Simulation summary

[HSE06 + Boltzmann transport with a constant mean free path] La5Cu4As4O4Cl2 (I4/mmm), r2SCAN structure (remark: not checked against measurements): relative resistivity change in a transverse magnetic field (orbital effect, averaged over three axes, B times mean free path of 100 T nm) = 6.2 %, relative resistivity change in a transverse magnetic field (orbital effect, averaged over three axes, B times mean free path of 1000 T nm) = 180 %, orbital Δρ∥/ρ0 averaged over three axes at Bℓ = 100 T·nm = 8.5 %, orbital Δρ∥/ρ0 averaged over three axes at Bℓ = 1000 T·nm = 33 %
[r²SCAN with spin–orbit coupling + Boltzmann transport with a constant mean free path] YMg2Cu9 (P63/mmc), structure optimized with r2SCAN (remark: not checked against measurements): relative resistivity change in a transverse magnetic field (orbital effect, averaged over three axes, B times mean free path of 100 T nm) = 11 %, relative resistivity change in a transverse magnetic field (orbital effect, averaged over three axes, B times mean free path of 1000 T nm) = 180 %, orbital Δρ∥/ρ0 averaged over three axes at Bℓ = 100 T·nm = 5.1 %, orbital Δρ∥/ρ0 averaged over three axes at Bℓ = 1000 T·nm = 51 %